DFT results

manganese chromium oxide Mn3CrO8 in P63mc, calculated at 600 K / r2SCAN+U / lattice thermal conductivity along the a axis within a single 100 nm grain 6.7 W/mK / b-axis lattice thermal conductivity of a single 100 nm grain 6.7 W/mK / lattice thermal conductivity along the c axis within a single 100 nm grain 5.5 W/mK
olivine Mn2GeS4, calculated at 600 K / r²SCAN / lattice thermal conductivity along the a axis within a single 100 nm grain 0.82 W/mK / b-axis lattice thermal conductivity of a single 100 nm grain 1.1 W/mK / lattice thermal conductivity along the c axis within a single 100 nm grain 1.3 W/mK
GeO in Pmn21, at 300 K / r2SCAN+rVV10 / lattice thermal conductivity along the a axis within a single 100 nm grain 16 W/mK / b-axis lattice thermal conductivity of a single 100 nm grain 1.8 W/mK / lattice thermal conductivity along the c axis within a single 100 nm grain 6.1 W/mK
Rb2Al2Sb2O7 in P-3m1, at 300 K / r²SCAN / lattice thermal conductivity along the a axis within a single 100 nm grain 2.9 W/mK / b-axis lattice thermal conductivity of a single 100 nm grain 2.9 W/mK / lattice thermal conductivity along the c axis within a single 100 nm grain 1.3 W/mK
zinc gallium chromium sulfide Zn3Ga2Cr12S24 in I-4m2, calculated at 600 K / r²SCAN / lattice thermal conductivity along the a axis within a single 100 nm grain 4.4 W/mK / b-axis lattice thermal conductivity of a single 100 nm grain 4.4 W/mK / lattice thermal conductivity along the c axis within a single 100 nm grain 2.9 W/mK
copper selenophosphate (Cu3PSe4) in I-42m, calculated at 300 K / r²SCAN / lattice thermal conductivity along the a axis within a single 100 nm grain 1.7 W/mK / b-axis lattice thermal conductivity of a single 100 nm grain 1.7 W/mK / lattice thermal conductivity along the c axis within a single 100 nm grain 1.6 W/mK
ScSbO4 in Cmmm, at 600 K / r²SCAN / lattice thermal conductivity along the a axis within a single 100 nm grain 8.9 W/mK / b-axis lattice thermal conductivity of a single 100 nm grain 6.4 W/mK / lattice thermal conductivity along the c axis within a single 100 nm grain 17 W/mK
thorium(IV) selenide (ThSe2) in Pnma, calculated at 600 K / r2SCAN+rVV10 / lattice thermal conductivity along the a axis within a single 100 nm grain 0.83 W/mK / b-axis lattice thermal conductivity of a single 100 nm grain 0.76 W/mK / lattice thermal conductivity along the c axis within a single 100 nm grain 0.74 W/mK
LaHfNbO6 in P-31c, at 300 K / r²SCAN / lattice thermal conductivity along the a axis within a single 100 nm grain 3.0 W/mK / b-axis lattice thermal conductivity of a single 100 nm grain 3.0 W/mK / lattice thermal conductivity along the c axis within a single 100 nm grain 2.4 W/mK
yttrium indium oxide Y3InO6 in Cmc21, calculated at 300 K / r²SCAN / lattice thermal conductivity along the a axis within a single 100 nm grain 2.5 W/mK / b-axis lattice thermal conductivity of a single 100 nm grain 2.4 W/mK / lattice thermal conductivity along the c axis within a single 100 nm grain 3.5 W/mK
Rb6MgS4 in P63mc, at 300 K / r2SCAN+rVV10 / lattice thermal conductivity along the a axis within a single 100 nm grain 0.65 W/mK / b-axis lattice thermal conductivity of a single 100 nm grain 0.65 W/mK / lattice thermal conductivity along the c axis within a single 100 nm grain 0.70 W/mK
Sr2Ca(BO3)2 in C2/m, calculated at 600 K / r²SCAN / lattice thermal conductivity along the a axis within a single 100 nm grain 1.8 W/mK / b-axis lattice thermal conductivity of a single 100 nm grain 1.4 W/mK / lattice thermal conductivity along the c axis within a single 100 nm grain 1.4 W/mK